First-principles data

formula & space group & system & theory & calculated band gap [eV] & observed \\
\hline
MnFeCo & P3m1 & - & DFT-PBEsol & 0.00 & - \\
TiMo2WS8 & P3m1 & - & DFT (LDA) & 0.00 & - \\
orthorhombic BiSeCl & Pnma & external pressure of 6 GPa & DFT-PBE & 1.06 & - \\
γ-CuBr & F-43m & - & GW (G0W0@PBE) & 1.30 & band gap = 2.94 eV (cubic, 293 K) \\
wurtzite BN & - & -0.8% equibiaxial strain in (11-20) & GFN1-xTB (tight binding) & 9.65 & unstrained BN (phase not stated): band gap = 6.4 eV (300 K, indirect) \\
cubic Rb2NaSbCl6 & Fm-3m & same cell size and shape as Rb2CuSbCl6 & HSEsol & 3.80 & - \\
tetragonal InBN2 & P-4m2 & [110] axis strained uniaxially by +1.5% & GW (G0W0@PBE) & 1.32 & - \\
tetragonal Ba2VNbO6 & P4/mmm & [001] axis strained uniaxially by -0.75% & MS2 & 0.00 & - \\
hexagonal InB7N8 & P-6m2 & - & HSE06+D3(BJ) & 0.00 & - \\
trigonal Hf6CN5 & P-3m1 & - & DFT-PBEsol & 0.00 & - \\
orthorhombic WPO5 & Pnma & -0.5% equibiaxial strain in (001) & DFT-PBE & 0.00 & - \\
rhombohedral ordered Sr0.5Ca0.5O & R-3m & [0001] axis strained uniaxially by -2.4% & DFT-PBEsol & 3.24 & - \\